LaPd10Pt2 (Fmmm) was studied in r²SCAN, where its real dielectric function ε_1(633 nm) equals -6.8 and its optical dielectric constant (imaginary part, 633 nm) equals 19. ZrNiRhPd (Pmmm) was studied in r²SCAN, where its real dielectric function ε_1(633 nm) equals 26 and its optical dielectric constant (imaginary part, 633 nm) equals 31. Within r²SCAN, tetragonal In₃Zr (I4/mmm) is found to have a real dielectric function ε_1(633 nm) of 5.8 and an optical dielectric constant (imaginary part, 633 nm) of 35. orthorhombic In₃PdBa (Cmcm) was studied in r²SCAN, where its real dielectric function ε_1(633 nm) equals -8.5 and its optical dielectric constant (imaginary part, 633 nm) equals 13. Within r²SCAN, tetragonal Pt₇YP₂ (I4/mmm) is found to have a real dielectric function ε_1(633 nm) of 6.2 and an optical dielectric constant (imaginary part, 633 nm) of 24. Within r²SCAN, MgRhSn3 (C2/m) is found to have a real dielectric function ε_1(633 nm) of -0.75 and an optical dielectric constant (imaginary part, 633 nm) of 26. Sr4MnFe3O12 (Im-3m) was studied in r2SCAN+U, where its real dielectric function ε_1(633 nm) equals 2.6 and its optical dielectric constant (imaginary part, 633 nm) equals 4.3. Within r²SCAN, orthorhombic Pd₂PrSi (Pnma) is found to have a real dielectric function ε_1(633 nm) of -0.37 and an optical dielectric constant (imaginary part, 633 nm) of 21. Within r²SCAN, monoclinic InZnMg₃ (C2/m) is found to have a real dielectric function ε_1(633 nm) of -37 and an optical dielectric constant (imaginary part, 633 nm) of 21. Within r2SCAN+rVV10, CuIn2Te4 (C2/m) is found to have a real dielectric function ε_1(633 nm) of 9.9 and an optical dielectric constant (imaginary part, 633 nm) of 7.5. orthorhombic RuNi₃Ge₂ (Pmc2₁) was studied in r²SCAN, where its real dielectric function ε_1(633 nm) equals 2.0 and its optical dielectric constant (imaginary part, 633 nm) equals 23. Within r²SCAN, 6H-perovskite Os₂Ba₃LiO₉ is found to have a real dielectric function ε_1(633 nm) of 7.9 and an optical dielectric constant (imaginary part, 633 nm) of 5.2. Within r²SCAN, orthorhombic Au₅Ca₆Sb (Immm) is found to have a real dielectric function ε_1(633 nm) of -4.6 and an optical dielectric constant (imaginary part, 633 nm) of 13. trigonal Zr₁₀Si₇ (P3̄1m) was studied in r²SCAN, where its real dielectric function ε_1(633 nm) equals 4.2 and its optical dielectric constant (imaginary part, 633 nm) equals 17. Within r²SCAN, tetragonal Zn₅Rh₃ (I4/mmm) is found to have a real dielectric function ε_1(633 nm) of -6.0 and an optical dielectric constant (imaginary part, 633 nm) of 18. monoclinic NiCa₃C₄ (C2/m) was studied in r²SCAN, where its real dielectric function ε_1(633 nm) equals 2.4 and its optical dielectric constant (imaginary part, 633 nm) equals 4.5.